Simulation summary

When Ti₂HfCN₂ in Imm2, No. 44 (+0.5% strain applied along the [100] axis) is calculated with LDA (VWN), the near-Fermi-level density of states (DOS, window half-width ≈ 0.2 eV) is 0.364 states/eV per atom.

When RuMoCN in P6̄m2, No. 187 is calculated with PBEsol, the near-Fermi-level density of states (DOS, window half-width ≈ 0.2 eV) is 0.683 states/eV per atom.

When HfSb in Pm3̄m, No. 221 is calculated with PBE, the near-Fermi-level density of states (DOS, window half-width ≈ 0.2 eV) is 1.077 states/eV per atom and the Fermi-surface average of vF is 4.483 10⁵ m/s.

When La3Ni2B2N3 in I4/mmm (-2.4% biaxial strain in the (001) plane) is calculated with r2SCAN, the near-Fermi-level density of states (DOS, window half-width ≈ 0.2 eV) is 0.441 states/eV per atom, the strain energy is 12.36 meV/atom and the average in-plane stress (σxx + σyy)/2 (tensile > 0) is -5.380 GPa.

When InAl₂ in Cmcm, No. 63 is calculated with vdW-DF-cx, the near-Fermi-level density of states (DOS, window half-width ≈ 0.2 eV) is 0.425 states/eV per atom.

We ran rev-vdW-DF2 on NbPtS2Se2 in P3m1 and found that its near-Fermi-level density of states (DOS, window half-width ≈ 0.2 eV) is 0.431 states/eV per atom, its Voigt–Reuss–Hill shear modulus is 28.72 GPa, its Young's modulus E in the Hill approximation is 70.86 GPa, its single-crystal elastic constant C11 is 144.1 GPa, its single-crystal elastic constant C12 is 40.68 GPa and its single-crystal elastic constant C13 is 20.83 GPa.

We ran LDA on SrMg₂Pb in P4/mmm, No. 123 and found that its near-Fermi-level density of states (DOS, window half-width ≈ 0.2 eV) is 0.516 states/eV per atom and its Fermi-surface average of vF is 6.286 10⁵ m/s.

We ran rev-vdW-DF2 on NbRu2 in Fd-3m and found that its near-Fermi-level density of states (DOS, window half-width ≈ 0.2 eV) is 1.229 states/eV per atom.

When cubic SrRuO3 in Pm-3m is calculated with r2SCAN (remark: not the ground state), the near-Fermi-level density of states (DOS, window half-width ≈ 0.2 eV) is 0.231 states/eV per atom, the spin polarization ratio near the Fermi energy is -60.49 % and the maximum local spin moment is 1.610 μ_B. Experiment gives SrRuO3 (perovskite, Pnma) an ordered moment of 1.4 μB (for Ru, neutron diffraction).

We ran PBE on D019 Fe₃Sn in P6₃/mmc, No. 194 (without spin polarization) and found that its near-Fermi-level density of states (DOS, window half-width ≈ 0.2 eV) is 3.093 states/eV per atom and its relative energy vs. the run started from ferromagnetic order is 464.3 meV per Fe atom.

We ran PBE on TiNbCo4 in F-43m and found that its near-Fermi-level density of states (DOS, window half-width ≈ 0.2 eV) is 1.474 states/eV per atom, its spin polarization ratio near the Fermi energy is -9.24 % and its maximum local spin moment is 0.373 μ_B.

When Co₃Ni₄Cu in P2/m, No. 10 is calculated with PBE, the near-Fermi-level density of states (DOS, window half-width ≈ 0.2 eV) is 1.258 states/eV per atom, the spin polarization ratio near the Fermi energy is -74.27 % and the maximum local spin moment is 1.806 μ_B.

When LaB6 in Pm-3m is calculated with PBE, the near-Fermi-level density of states (DOS, window half-width ≈ 0.2 eV) is 0.135 states/eV per atom.

We ran PBE on Ca₂TiNbO₆ in P4/mmm, No. 123 and found that its near-Fermi-level density of states (DOS, window half-width ≈ 0.2 eV) is 0.188 states/eV per atom.

When Nb₂IrCo₅ in Amm2, No. 38 is calculated with LDA, the near-Fermi-level density of states (DOS, window half-width ≈ 0.2 eV) is 0.893 states/eV per atom.

When Pb2TiMnO6 in P4/mmm (+1% biaxial strain in the (001) plane) is calculated with PBE, the near-Fermi-level density of states (DOS, window half-width ≈ 0.2 eV) is 0.175 states/eV per atom, the spin polarization ratio near the Fermi energy is 91.42 %, the maximum local spin moment is 2.754 μ_B, the strain energy is 1.939 meV/atom and the average in-plane stress (σxx + σyy)/2 (tensile > 0) is 2.713 GPa.

When AuLi₃ in P4/mmm, No. 123 is calculated with optB88-vdW (remark: doubtful), the near-Fermi-level density of states (DOS, window half-width ≈ 0.2 eV) is 0.337 states/eV per atom and the Fermi-surface average of vF is 8.325 10⁵ m/s.

We ran PBE on niobium (Nb) and found that its near-Fermi-level density of states (DOS, window half-width ≈ 0.2 eV) is 1.538 states/eV per atom and its Fermi-surface average of vF is 5.532 10⁵ m/s.

We ran LDA on Ta₂WS₆ in Cm, No. 8 and found that its near-Fermi-level density of states (DOS, window half-width ≈ 0.2 eV) is 0.543 states/eV per atom.

When Ti2SeS in Imm2 (-1.5% biaxial strain in the (100) plane) is calculated with r2SCAN+SOC (remark: doubtful), the near-Fermi-level density of states (DOS, window half-width ≈ 0.2 eV) is 0.168 states/eV per atom.

When LaRh₂As₂ in P4/nmm, No. 129 (under biaxial strain of -0.75% in the (001) plane) is calculated with r2SCAN, the near-Fermi-level density of states (DOS, window half-width ≈ 0.2 eV) is 0.600 states/eV per atom, the strain energy is 1.188 meV/atom and the average in-plane stress (σxx + σyy)/2 (tensile > 0) is -1.263 GPa.

We ran PBE on MoRu₃ in P6̄m2, No. 187 (+3% strain applied along the [112̄0] axis) and found that its near-Fermi-level density of states (DOS, window half-width ≈ 0.2 eV) is 0.981 states/eV per atom, its Fermi-surface average of vF is 4.558 10⁵ m/s, its strain energy is 12.36 meV/atom and its uniaxial tensile stress (negative in compression) is 9.548 GPa.

When WTi₃Si₃Ge in Pm, No. 6 (+2.4% (001) biaxial strain, out-of-plane dimension fixed) is calculated with r2SCAN+rVV10, the near-Fermi-level density of states (DOS, window half-width ≈ 0.2 eV) is 0.520 states/eV per atom.

We ran rSCAN on D023-ZrGa₃ and found that its near-Fermi-level density of states (DOS, window half-width ≈ 0.2 eV) is 0.216 states/eV per atom.

When YSnGe in Cmcm, No. 63 is calculated with vdW-DF-cx, the near-Fermi-level density of states (DOS, window half-width ≈ 0.2 eV) is 0.468 states/eV per atom.

We ran PBE on In₄As₃N in P4̄3m, No. 215 (remark: doubtful) and found that its near-Fermi-level density of states (DOS, window half-width ≈ 0.2 eV) is 0.094 states/eV per atom.

When RuPt in P-6m2 (at 6 GPa) is calculated with r2SCAN, the near-Fermi-level density of states (DOS, window half-width ≈ 0.2 eV) is 1.302 states/eV per atom and the Fermi-surface average of vF is 3.747 10⁵ m/s.

When Ba₂FeMoSe₆ in I4/m, No. 87 (pressurized to 3 GPa) is calculated with PBEsol (remark: doubtful), the near-Fermi-level density of states (DOS, window half-width ≈ 0.2 eV) is 0.508 states/eV per atom, the spin polarization ratio near the Fermi energy is -67.50 % and the maximum local spin moment is 2.454 μ_B.

We ran r2SCAN on silver (Ag) (pressurized to 6 GPa) and found that its near-Fermi-level density of states (DOS, window half-width ≈ 0.2 eV) is 0.248 states/eV per atom and its Fermi-surface average of vF is 14.98 10⁵ m/s.

When TaNbV₂N₄ in Pmm2, No. 25 (+3% (001) biaxial strain, out-of-plane dimension fixed) is calculated with PW91 (remark: doubtful), the near-Fermi-level density of states (DOS, window half-width ≈ 0.2 eV) is 0.107 states/eV per atom.

We ran SCAN on HfSnSe₃Te in Cm, No. 8 (under biaxial strain of +3% in the (100) plane) and found that its near-Fermi-level density of states (DOS, window half-width ≈ 0.2 eV) is 0.379 states/eV per atom.

When MnVC₂ in Amm2, No. 38 is calculated with PW91, the near-Fermi-level density of states (DOS, window half-width ≈ 0.2 eV) is 0.649 states/eV per atom, the Fermi-surface average of vF is 3.026 10⁵ m/s, the spin polarization ratio near the Fermi energy is -28.69 % and the maximum local spin moment is 0.723 μ_B.